DFT results

Cl as an interstitial at the interface of MoSi2(110) on Si(111), 1.95×10¹⁴ per cm² / HSE (remark: another sort of site lies lower; a nearly equal site gives another shift; the contact is strongly strained; a lone dopant may differ; an idealized interface; the same calculation in r2SCAN failed its lab check) / energy relative to the main interface site (as an interstitial, in the interior of Si): 2.50 eV / energy relative to the main interface site (in place of Si, in the first atomic layer of MoSi2): -0.53 eV / energy relative to the main interface site (as an interstitial, in the interface): 0.00 eV / energy relative to the main interface site (as an interstitial, in the interior of MoSi2): 9.37 eV